We ran r²SCAN+U on neptunium(IV) selenite (space group P2₁/c) and found that its number of 6d electrons per neptunium atom in filled states is 1.4, its occupied Np 6d band center relative to the valence band maximum is -4.16 eV, its number of 5f electrons per neptunium atom in filled states is 3.6, its occupied Np 5f band center relative to the valence band maximum is -0.87 eV, its number of 4p electrons per selenium atom in filled states is 2.1 and its occupied Se 4p band center relative to the valence band maximum is -5.11 eV. We ran r²SCAN+rVV10 on Na₂Al₂Sb₃ (space group P2₁/c) and found that its number of 3p electrons per aluminum atom in filled states is 2.0, its number of 5s electrons per antimony atom in filled states is 1.6, its occupied Sb 5s band center relative to the valence band maximum is -8.63 eV, its number of 5p electrons per antimony atom in filled states is 3.8 and its occupied Sb 5p band center relative to the valence band maximum is -1.96 eV. When Nb₅GaGe₂ (space group I4/mcm) is calculated with DFT-r2SCAN, the number of 4d electrons per niobium atom in filled states is 4.3, the barycentre of the filled part of the Nb 4d band referenced to the Fermi energy is -2.23 eV, the number of 4s electrons per gallium atom in filled states is 1.1, the barycentre of the filled part of the Ga 4s band referenced to the Fermi energy is -7.09 eV, the number of 4p electrons per gallium atom in filled states is 2.4 and the barycentre of the filled part of the Ga 4p band referenced to the Fermi energy is -2.58 eV. When Y₂Fe₃CoSi₄ (space group P4̄m2) is calculated with DFT-r2SCAN, the number of 4d electrons per yttrium atom in filled states is 2.2, the barycentre of the filled part of the Y 4d band referenced to the Fermi energy is -2.82 eV, the number of 3d electrons per iron atom in filled states is 6.9, the barycentre of the filled part of the Fe 3d band referenced to the Fermi energy is -2.37 eV, the number of 3d electrons per cobalt atom in filled states is 8.0 and the barycentre of the filled part of the Co 3d band referenced to the Fermi energy is -1.94 eV.